DFT results

1. zinc-blende boron nitride (110) covered by hafnium(10-10): r2SCAN+rVV10 with HSE06 band edges (remark: this method failed a lab check: a barrier's change between two metals on one substrate) Schottky barrier to the conduction band 2.98 eV, Schottky barrier to the valence band 2.81 eV
2. P42/mnm ZnF2(100) on Fd-3m Si(100), fit 3: r2SCAN+rVV10 W_sep 1.35 J m-2, minimum distance across the interface d_min 1.67 Å, dipole-induced potential shift at the interface -0.296 eV
3. tristrontium silicate (101)/hexagonal cadmium sulfide (10-10) interface: r2SCAN+rVV10 W_sep 0.991 J m-2, minimum distance across the interface d_min 2.10 Å, dipole-induced potential shift at the interface -1.38 eV
4. ruthenium diantimonide (101)/rubidium hexachloroplatinate (100) stack: r2SCAN+rVV10 with HSE06 band edges VBO (RuSb2 relative to Rb2PtCl6) 2.64 eV, CBO (RuSb2 relative to Rb2PtCl6) 0.150 eV